DFT results

formula & symmetry & case & functional & result \\
\hline
Rh2NiAl4 & R-3m & neutral Ni vacancy, 28-atom cell & DFT (r2SCAN) & average outward displacement of the defect's nearest neighbors 0.000 Å; largest displacement of a host atom 0.071 Å \\
ZrNiGe (10-10) surface & P63mc & thickness t = 14.1 Å & HSEsol & DOS near EF (about ±0.2 eV) 0.217 states/eV per atom \\
BaCa2Mg & P4/mmm & In substituting for Mg, 1 in 8 & DFT (PBEsol) & energy of substitution -1.0 eV \\
In3GaPAs3 (11-20) surface & P3m1 & thickness t = 6.3 Å & HISS & EA 4.1 eV \\